Compound	Case	Functional	Remark	C_Q(¹⁷O) [MHz]	ηQ
glassy InGaZnO₄	O atom (bonded to 1 In, 1 Ga and 1 Zn; 3.01 Å from the defect) at interstitial H (charge -1; as H on metal; nearest metals Ga at 1.7 Å, Zn at 1.7 Å, Zn at 2.8 Å, Ga at 3.1 Å and Zn at 3.2 Å)	r2SCAN	such values missed their lab check; a learned potential made the glass; usually not the lowest form at this charge	4.99	0.55